Calculated properties

Sc<sub>3</sub>PbC in Pm-3m, No. 221 | PBE | bulk modulus 98 GPa
HfNbO4 in R-3m, no. 166 | SevenNet-l3i5 (machine-learned potential) | bulk modulus 245 GPa
MnFeNi<sub>2</sub> in Pmmm, No. 47 | SevenNet-l3i5 (machine-learned potential) | bulk modulus 141 GPa
Na<sub>4</sub>RuO<sub>4</sub> in I4/m, No. 87 | MACE-MPA-0 (machine-learned potential) | bulk modulus 42 GPa
PbGe<sub>9</sub> in R3m, No. 160 | SevenNet-0 (machine-learned potential) | bulk modulus 40 GPa
CdZnSe<sub>2</sub> in P3m1, No. 156 | PBEsol | bulk modulus 56 GPa
Sc<sub>2</sub>InN<sub>3</sub> in P-3m1, No. 164 | PBE | bulk modulus 187 GPa
In2AlSb3 in I-4m2 | MACE-MPA-0 (machine-learned potential) | bulk modulus 44 GPa
Pd<sub>2</sub>InAs in Pmn2<sub>1</sub>, No. 31 | PET-OMat-S (machine-learned potential) | bulk modulus 108 GPa
Li<sub>4</sub>Tl<sub>3</sub>GaSe<sub>8</sub> in R3m, No. 160 | PET-OMAD-S (machine-learned potential) | bulk modulus 30 GPa
Sn<sub>3</sub>P<sub>4</sub> in P6<sub>3</sub>/m, No. 176 | PBE | bulk modulus 40 GPa
KCo2Zn9 in P6/mmm | MACE-MPA-0 (machine-learned potential) | bulk modulus 37 GPa
Pb<sub>5</sub>Ge<sub>7</sub> in C2, No. 5 | PET-OMat-S (machine-learned potential) (remark: doubtful: it relaxed to a cell whose proportions differ from the given one's by over 8%) | bulk modulus 40 GPa
Li<sub>6</sub>SbAsO<sub>8</sub> in P2, No. 3 | SevenNet-l3i5 (machine-learned potential) | bulk modulus 94 GPa
Zn<sub>4</sub>HgS<sub>5</sub> in I-4m2, No. 119 | MACE-MPA-0 (machine-learned potential) | bulk modulus 66 GPa
SnPtS<sub>2</sub>Se<sub>2</sub> in Pm, No. 6 | SevenNet-l3i5+D3(BJ) (machine-learned potential) | bulk modulus 44 GPa